Q: What does revTPSS give for NiPt₂CoSi₄ in Pm, No. 6 (remark: doubtful: it includes the strain energy of another functional's geometry)?
A: The ΔHf is -0.67 eV/atom.

Task: estimate the GFN1-xTB (tight binding) result for Ga₅InAs₅Sb in P3m1, No. 156.
Answer: V/N 25.0 Å^3/atom

Task: estimate the LDA (VWN) result for Mo2PtNi in Pmmm (on the lattice of Fe2PtNi).
Answer: density of states within about 0.2 eV of the Fermi energy 0.802 states/eV per atom and Fermi-surface average of vF 3.637 10⁵ m/s

Task: estimate the PBEsol result for Al₉Pt₂Ca in P6/mmm, No. 191 (+2% biaxial strain in the (0001) plane).
Answer: density of states within about 0.4 eV of the Fermi energy 0.367 states/eV per atom